First-principles data

At the HSE06 hybrid DFT level, Ruddlesden-Popper Ba2SnO4 (space group #139) shows a calculated Eg of 4.43 eV.